{"formula": "adsorbate-free cubic-phase TaN(100) with structural distortion", "case": "surface Ta atom (bonded to 5 N, and to Cl of the adsorbate; 0.6 Å below the adsorbate-free surface's top heavy atom; one of 4 alike) beside intact adsorbed HfCl4, areal coverage of 0.65 per square nanometer", "xc": "r2SCAN ΔSCF on r2SCAN+rVV10 geometries", "remark": "its lab check passed, but had no case like this; the thin slab distorts; the surface is metastable, as it has a lower form; the slab is probably too thin, so it may be 0.4 eV off; its calibration, in a metal, may not carry over", "Ta 4f7/2 core-level binding energy relative to E_F (calibrated against one experimental peak) [eV]": 23.81}